Task: estimate the harmonic transition-state theory on rev-vdW-DF2 result for the reaction N2H4* → 2 NH2* on Ru(10-15) precovered with 2.2 tmm per nm² (1.35 nm² cell, tmm: trimethylenemethane) (remark: this method missed its lab check on clean surfaces' barriers; the layer has a lower arrangement that the search missed; counts from the reactant's rearranged layer; the search may have missed a lower arrangement of the layer; any barrier to entering the layer is left out).
Answer: log10(sr) at 300 °C, with sr the reactive sticking coefficient without blocking by the layer 0.0

Task: estimate the harmonic transition-state theory on optB88-vdW//rev-vdW-DF2 result for the reaction Ir(cod)(Cp)* → Ir(cyclo[CCHCHCHCH])(cod)* + H* on Ir(111) precovered with 7.4 O per nm² (1.61 nm² cell, cod: 1,5-cyclooctadiene) (remark: the same calculation in rev-vdW-DF2 missed its lab check on clean surfaces' barriers; the barrier may be too high, as the path starts above the reactants' lowest state; any barrier to entering the layer is left out; may be too fast, as any rise to the separated fragments isn't counted).
Answer: log10(sr) at 300 °C, with sr the reactive sticking coefficient without blocking by the layer 0.0

Task: estimate the harmonic transition-state theory on optB88-vdW//rev-vdW-DF2 result for the reaction Rh(CH2CHCHCH2)(Cp)* → Rh(CH2CHCHCH2)* + (Cp)* on Rh(111) precovered with 7.6 CO per nm² (1.57 nm² cell) (remark: the same calculation in rev-vdW-DF2 missed its lab check on clean surfaces' barriers; may be too fast, as any rise to the separated fragments isn't counted).
Answer: log10(sr) at 300 °C, with sr the reactive sticking coefficient without blocking by the layer 0.0

Q: What does harmonic transition-state theory on rev-vdW-DF2 give for BH₃* → BH₂* + H* on acac-precovered Mo(110) (2.3 acac/nm²) (1.75 nm² cell, acac: acetylacetonate) (remark: this method missed its lab check on clean surfaces' barriers; the layer has a lower arrangement that the search missed; the barrier may be too high, as the path starts above the reactants' lowest state; any barrier to entering the layer is left out)?
A: The log10(sr) at 300 °C, with sr the reactive sticking coefficient without blocking by the layer is 0.0.